{"compound": "MnBiO4(110) surface", "space_group": "#141", "system": "film thickness 5.1 Å", "method": "r2SCAN meta-GGA", "net moment [μB per atom]": 0.3}
{"compound": "NdRu2CP", "space_group": "#63", "method": "DFT (PBEsol)", "net moment [μB per atom]": 0.6}
{"compound": "AgCd2GaS2Se2", "space_group": "#6", "system": "neutral Cd vacancy (site 2 of 2), supercell size: 32 atoms", "method": "B3PW91", "computed widest gap near the Fermi level [eV]": 0.497}
{"compound": "ZrTe", "system": "Se substituting for Te in a sheet, 1 in 18", "method": "r2SCAN+SOC", "remark": "doubtful: it includes the strain energy of another functional's geometry", "substitution energy [eV]": -0.8}
{"compound": "InTaO4", "space_group": "C2/m", "system": "(001) surface, 6.6 Å film", "method": "HSEsol", "ionization potential [eV]": 9.1}
{"compound": "TiMnGaC", "space_group": "#187", "system": "neutral Ti vacancy, relative to the pure elements, supercell of 32 atoms", "method": "PET-OMat-S (machine-learned potential)", "defect formation energy [eV]": 4.0}
{"compound": "ScAl2Si", "space_group": "#119", "method": "DFT-LDA", "density of states within about 0.4 eV of the Fermi level [states/eV per atom]": 0.367}
{"compound": "NbO", "space_group": "Pm-3m", "system": "Pb substituting for Nb, 1 in 12", "method": "HSE06 hybrid DFT", "density of states within about 0.4 eV of the Fermi level [states/eV per atom]": 0.249}
{"compound": "Rb2PdBr4Cl2", "space_group": "#139", "method": "DFT (PBEsol)", "shear modulus (Hill average) [GPa]": 7.25, "Young's modulus (Hill average) [GPa]": 18.61, "elastic constant C11 [GPa]": 26.55, "elastic constant C12 [GPa]": 7.64, "elastic constant C13 [GPa]": 9.71}
{"compound": "Rh2Pt", "space_group": "#164", "system": "neutral Pt antisite on the Rh site, supercell size: 27 atoms", "method": "HSE06 hybrid DFT", "density of states within about 0.4 eV of the Fermi level [states/eV per atom]": 1.082}
{"compound": "AgBF5", "space_group": "#85", "system": "O replacing F (2-fold site), doped with 10% oxygen", "method": "HSE12s", "density of states within about 0.4 eV of the Fermi level [states/eV per atom]": 0.203}
{"compound": "Nb2CuAl3", "space_group": "P63/mmc", "system": "Pd substituting for Cu, 8.33% Pd", "method": "DFT (PBEsol)", "density of states within about 0.4 eV of the Fermi level [states/eV per atom]": 0.369}
{"compound": "CaPd4In2", "system": "(100) slab, ca. 8 Å thick, in the ordered crystal's own setting, outermost In sites occupied by Ga", "method": "DFT-LDA", "computed band gap [eV]": 0.0}
{"compound": "orthorhombic PtSi", "space_group": "#62", "method": "DFT-LDA", "computed band gap [eV]": 0.0, "measured": "band gap = 0 eV (B31, a metal, no gap)"}
{"compound": "CoCu2Al3(11-20) surface", "space_group": "#156", "system": "film thickness 4.1 Å", "method": "HSE06 hybrid DFT", "remark": "doubtful", "net moment [μB per atom]": 0.3}
{"compound": "TaVCrC2(11-20) surface", "space_group": "#160", "system": "film thickness 7.4 Å", "method": "DFT (PBEsol)", "remark": "doubtful", "largest spin moment on one atom [μB]": 1.133}
{"compound": "V8Ni", "space_group": "I4/mmm", "system": "(100) surface, 13.0 Å film", "method": "r2SCAN meta-GGA", "remark": "doubtful: the cells may be in different spin or electronic states, so their differences needn't come from the stated change", "work function [eV]": 3.7}
{"compound": "PdNiSn4", "space_group": "#14", "method": "HSE06 hybrid DFT", "remark": "doubtful: it includes the strain energy of another functional's geometry", "energy of formation [eV per atom]": -0.2}
{"compound": "HfRhNiSn(110) surface", "space_group": "#216", "system": "film thickness 9.0 Å", "method": "HSE06 hybrid DFT", "density of states within about 0.2 eV of the Fermi level [states/eV per atom]": 0.453}
{"compound": "Na2BaSrB2O6", "space_group": "#8", "method": "B1WC", "remark": "doubtful: it includes the strain energy of another functional's geometry", "energy of mixing from NaBaBO3 and NaSrBO3 in the C2/m structure [meV/atom]": 4.289}
{"compound": "Ca2PF(010) surface", "space_group": "#59", "system": "film thickness 6.4 Å", "method": "DFT-LDA", "work function [eV]": 2.1}
{"compound": "NaSr2Ta3O9", "space_group": "#164", "system": "neutral Sr antisite on the Ta site (site 1 of 2), relative to the pure elements, supercell of 45 atoms", "method": "DFT (PBEsol)", "remark": "doubtful", "defect formation energy [eV]": 0.8}
{"compound": "CoPdNi2", "space_group": "P4/mmm", "system": "(110) surface, 5.4 Å film", "method": "DFT (PBEsol)", "work function [eV]": 5.0}
{"compound": "CuCd6InO8", "space_group": "#111", "system": "neutral Cd vacancy (site 3 of 3), supercell size: 32 atoms", "method": "DFT (PBEsol)", "remark": "doubtful: it relaxed to a cell whose proportions differ from the given one's by over 8%", "density of states within about 0.4 eV of the Fermi level [states/eV per atom]": 0.262, "spin polarisation near the Fermi level [%]": -45.53, "net spin moment of the cell [μB]": 2.186, "largest spin moment on one atom [μB]": 0.562}